DFT results

According to DFT-PBEsol, the neutral Vac_Ni defect in orthorhombic Ta2Rh5Ni (Pbam) (32-atom supercell) has a density of states within about 0.4 eV of the Fermi level of 0.667 states/eV per atom.